Compound; Space group; System; Functional; Total mass-weighted distortion ΔQ (+2/+1) [amu^½ Å]; ΔR_max between charge states +2 and +1 [Å]
monoclinic HfO2; P21/c; interstitial Cu, μ_tot(q = +2) = 1 μB, μ_tot(q = +1) = 0 μB; DFT-r2SCAN; 9.18; 1.02